Computed values

When a thin film exposing the (11-20) face of AuAgCa$_2$As$_2$ (~9 Å thick, outermost Ag replaced by Li) is calculated with PBEsol, the mean distance to the closest neighbouring atom is 2.629 Å, the distance between the outermost atomic planes is 7.185 Å and the distance from a substituted site to the nearest host atom in the film is 2.444 Å.
When a 2D sheet of TiCu$_2$Te$_3$ (space group P2$_1$/m) (thickness of 2 layers) is calculated with r2SCAN+D3(BJ), the mean distance to the closest neighbouring atom is 2.588 Å, the distance between the outermost atomic planes is 10.48 Å and the average spacing between adjacent layers is 6.800 Å.
When the (110) TaB$_2$ surface (space group I4$_1$/amd) (slab thickness = 11.2 Å) is calculated with r2SCAN, the mean distance to the closest neighbouring atom is 1.956 Å, the film thickness (nucleus to nucleus) is 10.08 Å and the minimum atomic pair distance r$_{min}$ is 1.687 Å.
When the (311) alpha-Li$_2$O surface (slab thickness = 18.0 Å) is calculated with HSE06, the mean distance to the closest neighbouring atom is 1.901 Å, the film thickness (nucleus to nucleus) is 16.93 Å and the minimum atomic pair distance r$_{min}$ is 1.701 Å.
We ran r2SCAN on the (110) InCo$_2$Ta surface (space group Fm-3m) (slab thickness = 8.6 Å) and found that its mean distance to the closest neighbouring atom is 2.542 Å, its film thickness (nucleus to nucleus) is 7.092 Å and its minimum atomic pair distance r$_{min}$ is 2.499 Å.
When the (10-10) Zn$_6$Y$_2$Ge$_3$ surface (space group P-62m) (slab thickness = 12.9 Å) is calculated with r2SCAN, the mean distance to the closest neighbouring atom is 2.589 Å, the film thickness (nucleus to nucleus) is 11.63 Å and the minimum atomic pair distance r$_{min}$ is 2.462 Å.
When a 2D sheet of Sn$_3$MgO$_4$ (space group I4mm) (thickness of 2 layers) is calculated with rev-vdW-DF2, the mean distance to the closest neighbouring atom is 2.149 Å, the distance between the outermost atomic planes is 16.55 Å and the average spacing between adjacent layers is 9.540 Å.
We ran r2SCAN on the (100) Sn$_2$PtPd$_2$ surface (space group Cmc2$_1$) (slab thickness = 6.5 Å) and found that its mean distance to the closest neighbouring atom is 2.645 Å, its film thickness (nucleus to nucleus) is 4.876 Å and its minimum atomic pair distance r$_{min}$ is 2.601 Å.
We ran HSE06 on the (001) AgRb$_2$PS$_4$ surface (space group P-1) (slab thickness = 10.1 Å) and found that its mean distance to the closest neighbouring atom is 2.430 Å, its film thickness (nucleus to nucleus) is 8.310 Å and its minimum atomic pair distance r$_{min}$ is 2.016 Å.
We ran r2SCAN on the (010) MoCrAs$_2$ surface (space group Pmc2$_1$) (slab thickness = 6.2 Å) and found that its mean distance to the closest neighbouring atom is 2.420 Å, its film thickness (nucleus to nucleus) is 4.854 Å and its minimum atomic pair distance r$_{min}$ is 2.385 Å.
We ran r2SCAN on the (010) GaCuV$_2$ surface (space group P2$_1$/m) (slab thickness = 9.4 Å) and found that its mean distance to the closest neighbouring atom is 2.481 Å, its film thickness (nucleus to nucleus) is 7.949 Å and its minimum atomic pair distance r$_{min}$ is 2.425 Å.
We ran PBEsol on a thin film exposing the (001) face of InTi (film thickness ca. 10 Å, Miller–Bravais indices {10-10} in the hexagonal parent, Ga substitution at the outermost In positions) and found that its mean distance to the closest neighbouring atom is 2.817 Å, its distance between the outermost atomic planes is 8.004 Å and its distance from a substituted site to the nearest host atom in the film is 2.719 Å.
We ran HSE06 on the (11-20) TlMgCsCl$_6$ surface (space group P312) (slab thickness = 6.6 Å) and found that its mean distance to the closest neighbouring atom is 2.511 Å, its film thickness (nucleus to nucleus) is 6.926 Å and its minimum atomic pair distance r$_{min}$ is 2.276 Å.
When the (110) surface of NbCo2Al3 (space group P4/mmm) (4.0 Å film) is calculated with r2SCAN, the mean distance to the closest neighbouring atom is 2.463 Å, the film thickness (nucleus to nucleus) is 2.051 Å and the minimum atomic pair distance r$_{min}$ is 2.406 Å.
When the (010) PdFeSb$_4$ surface (space group P2$_1$/c) (slab thickness = 6.4 Å) is calculated with r2SCAN, the mean distance to the closest neighbouring atom is 2.467 Å, the film thickness (nucleus to nucleus) is 4.685 Å and the minimum atomic pair distance r$_{min}$ is 2.430 Å.
We ran r2SCAN on the (11-20) surface of MgHfAs2 (space group R3m) (3.8 Å film) and found that its mean distance to the closest neighbouring atom is 2.567 Å, its film thickness (nucleus to nucleus) is 2.567 Å and its minimum atomic pair distance r$_{min}$ is 2.561 Å.
We ran HSE06 on the (010) ordered Mg$_{0.5}$Zn$_{0.5}$Se surface (space group Pmc2$_1$) (slab thickness = 14.2 Å) and found that its mean distance to the closest neighbouring atom is 2.484 Å, its film thickness (nucleus to nucleus) is 12.26 Å and its minimum atomic pair distance r$_{min}$ is 2.459 Å.
When the (100) NiTiGe$_2$ surface (space group P4/nmm) (slab thickness = 5.5 Å) is calculated with PBEsol, the mean distance to the closest neighbouring atom is 2.482 Å, the film thickness (nucleus to nucleus) is 3.966 Å and the minimum atomic pair distance r$_{min}$ is 2.320 Å.
We ran r2SCAN on the (001) surface of ScNi4As2 (space group P42/mnm) (3.7 Å film) and found that its mean distance to the closest neighbouring atom is 2.328 Å, its film thickness (nucleus to nucleus) is 2.563 Å and its minimum atomic pair distance r$_{min}$ is 2.284 Å.
When the (100) Au$_2$RhSc surface (space group I4/mmm) (slab thickness = 3.9 Å) is calculated with r2SCAN, the mean distance to the closest neighbouring atom is 2.639 Å, the film thickness (nucleus to nucleus) is 2.100 Å and the minimum atomic pair distance r$_{min}$ is 2.492 Å.
We ran PBEsol on the (10-10) Nb$_2$C surface (space group P-3m1) (slab thickness = 5.4 Å) and found that its mean distance to the closest neighbouring atom is 2.115 Å, its film thickness (nucleus to nucleus) is 3.980 Å and its minimum atomic pair distance r$_{min}$ is 2.086 Å.
We ran PBEsol on a thin film exposing the (111) face of Co$_6$Hf$_2$B (about 9 Å thick, orientation given in the ordered crystal's axes, with nickel in place of the outermost cobalt) and found that its mean distance to the closest neighbouring atom is 2.083 Å, its distance between the outermost atomic planes is 6.471 Å and its distance from a substituted site to the nearest host atom in the film is 1.938 Å.
We ran PBEsol on a thin film exposing the (110) face of FeSi$_2$ (~8 Å thick, outermost Fe replaced by Mn) (remark: doubtful) and found that its mean distance to the closest neighbouring atom is 2.349 Å, its distance between the outermost atomic planes is 6.352 Å and its distance from a substituted site to the nearest host atom in the film is 2.413 Å.
When the (110) surface of Nb2Rh3Zn (space group P4/mmm) (4.1 Å film) is calculated with r2SCAN, the mean distance to the closest neighbouring atom is 2.553 Å, the film thickness (nucleus to nucleus) is 2.320 Å and the minimum atomic pair distance r$_{min}$ is 2.520 Å.